First-principles data

inverse perovskite Ba3PbO, antimony incorporated on the lead sublattice, 1 in 7
functional: r2SCAN
energy of substitution: -0.9 eV

ordered LiCl0.75Br0.25 in Pm-3m, mercury incorporated on the lithium sublattice (next to 6 Cl), 1 in 16
functional: HSE06
energy of substitution: 4.2 eV

LiAlPb2O6 in R3, cadmium incorporated on the lithium sublattice, 1 in 4
functional: r2SCAN
remark: doubtful: two programs disagree under PBEsol
energy of substitution: 1.9 eV

Co2ZrSi2 in I4/mmm, Ag substituting for Zr, 1 in 5
functional: PBEsol
energy of substitution: 3.8 eV

PtPdNi3 in C2/m, cobalt incorporated on the palladium sublattice, 1 in 6
functional: r2SCAN
energy of substitution: 0.1 eV

PuZn2 in Fd-3m, tungsten incorporated on the plutonium sublattice, 1 in 8
functional: PBEsol
remark: doubtful
energy of substitution: 2.6 eV

Nb4CuSi in P4/mcc, gold incorporated on the copper sublattice, 1 in 4
functional: PET-MAD-S 1.6 (machine-learned potential)
energy of substitution: -0.3 eV

hexagonal Ga2S3 in P61, Al substituting for Ga (site 2 of 2), 1 in 12
functional: r2SCAN
energy of substitution: -1.1 eV

stannite Cu2ZnSiTe4 in I-42m, sodium incorporated on the copper sublattice, 1 in 10
functional: r2SCAN
energy of substitution: -0.8 eV

Cu2HgSiS4 in Pmn21, Mn substituting for Hg, 1 in 4
functional: HSE06
energy of substitution: -1.9 eV

Hf4GeC2Bi in P-6m2, antimony incorporated on the germanium sublattice, 1 in 4
functional: r2SCAN
energy of substitution: 0.2 eV

FeCr2Te4 in C2/m, antimony incorporated on the tellurium sublattice (5-fold site), 1 in 16
functional: r2SCAN
remark: doubtful
energy of substitution: 0.6 eV